Sc4PS4 (space group I4/m), (110) surface, 5.8 Å film by PBEsol → γ_surf 1.19 J/m²
SnHfO4(010) (space group P2/c, no. 13), 11.5 Å thick film by mTASK → E_vac − E_CBM 2.29 eV
MoV2Nb8(110) (space group C2/m, no. 12), 8.7 Å thick film by PBEsol → work function 3.97 eV
Sn3Si2 (space group Cm, no. 8), Ge_Si center (next to 1 Si and 3 Sn), sublattice concentration 1/12 by PET-OMat-S (machine-learned potential) → substitution energy E_sub -0.19 eV
MoW2NbS8 (space group P1, no. 1), Ta_W center (site 1 of 2), sublattice concentration 1/6 by HSE06+D3(BJ) → average DOS within approximately ±0.4 eV of the Fermi level 0.247 states/eV per atom
LiRbBr2 (space group Immm, no. 71) by HSE06 → theoretical largest spacing between adjacent energy levels near the Fermi level 5.409 eV, theoretical HOMO-LUMO energy gap ΔEHL 5.409 eV
PbTiSr2O6 (space group P21/c, no. 14), F_O center (site 2 of 3), sublattice concentration 1/24 by r2SCAN → substitution energy E_sub -1.12 eV
AgAlSe2 (silver aluminium selenide) (space group P3m1, no. 156), (11-20) facet, 5.6 Å thick film by HSE06 → γ_surf 0.35 J/m²
RbICl6 (space group C2/m, no. 12), F_Cl center (site 1 of 2), sublattice concentration 1/24 by LDA (remark: doubtful: it includes the strain energy of another functional's geometry) → substitution energy E_sub -1.30 eV
Sc4Y5Mg (space group P4/mmm, no. 123), neutral Mg_i center, 40 atoms/cell by BEEF-vdW → average DOS within approximately ±0.4 eV of the Fermi level 1.434 states/eV per atom
NiRuSrSi2(100) (space group I-4m2, no. 119), 4.0 Å thick film by r2SCAN → mean nearest-neighbour distance 2.407 angstrom, separation of the film's two opposite outermost atomic planes 2.260 angstrom, closest atom–atom distance 2.208 angstrom
In3B2PAs4 (space group Imm2), (100) surface, 3.8 Å film by mBEEF → E_vac − E_VBM 4.53 eV
In2ZnLaMg (space group I-4m2, no. 119) by PBEsol → average DOS within approximately ±0.4 eV of the Fermi level 0.364 states/eV per atom
Cr2AlC (chromium aluminum carbide) (space group R-3m, no. 166), (11-20) facet, 5.6 Å thick film by HSE06 → theoretical band-gap energy 0.00 eV [measured: bulk Cr2AlC (MAX phase, P63/mmc): band gap 0 eV (a metal, no gap)]
Ni2PdGe2Si (space group P4mm, no. 99) by r2SCAN → a-axis lattice constant 3.849 angstrom, c-axis length 5.644 angstrom
SnGe3Si (space group Cm), P substituting for Ge (site 1 of 6), 1 in 18 by r2SCAN → a-axis lattice constant 13.54 angstrom, length of lattice vector b 4.140 angstrom, c-axis length 10.01 angstrom, mean distance between the dopant and its 4 nearest neighbours 2.504 angstrom, relative variation of the volume per atom -0.103 %
Bi2AuMg6(10-10) (space group P-62m, no. 189), 13.2 Å thick film by PBEsol → γ_surf 0.51 J/m²
Ga8P6AsSb (space group Amm2, no. 38) by HSE06 → theoretical largest spacing between adjacent energy levels near the Fermi level 1.533 eV, theoretical HOMO-LUMO energy gap ΔEHL 1.533 eV
Ag2Pt7(0001) (space group P-31m, no. 162), 20.7 Å thick film by PBEsol → γ_surf 1.56 J/m²
wurtzstannite copper zinc tin sulfide, Ta_Sn center, sublattice concentration 1/4 by r2SCAN → net spin magnetisation per cell 0.926 μ_B, highest spin magnetic moment among all atomic sites 0.505 μ_B
Zn2CuY3(110) (space group P4/mmm, no. 123), 9.8 Å thick film by r2SCAN+SOC → average DOS within approximately ±0.2 eV of the Fermi level 0.790 states/eV per atom
MgPt4Pd4 (space group I4/mmm), (100) surface, 8.3 Å film by MVS → average DOS within approximately ±0.2 eV of the Fermi level 1.267 states/eV per atom
GaBaNaF6 (space group P312, no. 149), Pb_Na center, sublattice concentration 1/6 by GW (G0W0@r2SCAN) → theoretical largest spacing between adjacent energy levels near the Fermi level 4.559 eV, theoretical HOMO-LUMO energy gap ΔEHL 3.573 eV
TaPd2Cu (space group I4/mmm), neutral Pd vacancy, 32-atom cell by r2SCAN → average DOS within approximately ±0.4 eV of the Fermi level 0.519 states/eV per atom
Ca2IrAgC (space group P4/mmm), neutral Ir vacancy, 30-atom cell, from the pure elements by HSE06 (remark: doubtful: it includes the strain energy of another functional's geometry) → defect formation enthalpy ΔHf 4.06 eV
Cu4Ba3P4 (space group P-3m1, no. 164), Sr_Ba center (site 2 of 2), sublattice concentration 1/9 by AM05 (remark: doubtful: it includes the strain energy of another functional's geometry) → substitution energy E_sub -0.15 eV
OsSbS (space group P21/c, no. 14) by PET-MAD-S 1.6 (machine-learned potential) → mean atomic volume 18.8 Å3/atom
Co4VHf (space group F-43m, no. 216), neutral v_Hf center, 24 atoms/cell by optB86b-vdW (remark: doubtful) → net spin magnetisation per cell 0.044 μ_B
Au4Y2Mg3 (space group P-3m1, no. 164) by r2SCAN+D3(BJ) → theoretical band-gap energy 0.00 eV
Pb2AcNaSeS3 (space group Imm2, no. 44) by TASK → hole effective mass (harmonic mean over directions) 0.526 m₀
Ni2ZrSi2 (space group I4/mmm, no. 139), Cd_Zr center, sublattice concentration 1/5 by r2SCAN+SOC → average DOS within approximately ±0.4 eV of the Fermi level 0.520 states/eV per atom
Ga3In2AlAs2Sb4 (space group C222, no. 21) by HSE12s → theoretical band-gap energy 0.00 eV